PBEsol run on silicon (R-3m), with +1% equibiaxial strain applied parallel to (111) finished: lattice constant a = 3.879 Å, lattice constant c = 9.376 Å
PBEsol run on ordered Al0.75Ga0.25N (Pm-3m), neutral vacant N site (next to 6 Al), 32 atoms/cell finished: mean outward shift of the defect site's first shell of neighbours = 0.029 Å, largest shift of a host atom = 0.029 Å
RPBE run on Mn1 Pd2 Zn1 (Pmmm), (110) surface, 6.7 Å thick film finished: magnetic moment = 1.1 μB per atom
PET-OMat-S (machine-learned potential) run on ordered PtGe0.5Si0.5 (Pmc2_1), Zn substituting for Si, 1-in-8 replacement finished: substitution energy = 0.0 eV
LDA run on Cd1 Mg1 S5 Zn3 (R3m), (11-20) surface, 5.8 Å thick film finished: electron affinity = 3.8 eV
MEAM (force field) run on FeCo2Ni2 (C2/m), (100) surface, 10.6 Å film finished: surface energy = 2.1 J/m²
PBE run on Co1 Ge1 Ir1 Si1, (100)-oriented film, slab thickness of about 14 Å, indexed in the ordered cell, Ge atoms nearest the surface replaced with Ta finished: mean distance to the nearest neighbour = 2.393 Å, height between the outermost atoms = 12.66 Å, distance from a replaced site to the nearest atom of the rest of the film = 2.420 Å
PBEsol run on Fe2 La1 P2 (I4/mmm), (101) surface, 3.6 Å thick film (remark: doubtful) finished: surface energy = 1.9 J/m²